Calculated properties

[r2SCAN-L] Cs2LiGaCl6 in P-3m1: enthalpy of formation = -1.86 eV/atom
[HSE06] A15 Nb3Pt in Pm-3n (remark: doubtful: it includes the strain energy of another functional's geometry): enthalpy of formation = -0.51 eV/atom
[PET-OMAD-S (machine-learned potential)] Mg2AsP7 in P1: enthalpy of formation = -0.30 eV/atom
[LDA] CdZnSeTe in Cc (remark: doubtful: it includes the strain energy of another functional's geometry): enthalpy of formation = -0.47 eV/atom
[r2SCAN] Pb3ZnSe2Te2 in R-3m: enthalpy of formation = -0.47 eV/atom
[PBEsol] Ni4AgSb in C2/m: enthalpy of formation = 0.03 eV/atom
[MACE-MPA-0 (machine-learned potential)] ZrNbP2 in R3m: enthalpy of formation = -1.08 eV/atom
[MACE-MPA-0 (machine-learned potential)] K3Tl2InO6 in C2/m: enthalpy of formation = -1.35 eV/atom